Computed values

formula & symmetry & functional & Drude plasma energy (mean over directions) [eV] & Drude plasma energy (in the basal plane) [eV] & Drude plasma energy (along c) [eV] & resistivity times mean free path, ρλ (mean over directions) [10⁻¹⁶ Ω m²] & resistivity times mean free path, ρλ (in the basal plane) [10⁻¹⁶ Ω m²] & resistivity times mean free path, ρλ (along c) [10⁻¹⁶ Ω m²] \\
\hline
tetragonal Al4ZnGa & P4/mmm & DFT-PBEsol & 10.99 & 11.36 & 10.21 & 6.001 & 5.660 & 6.824 \\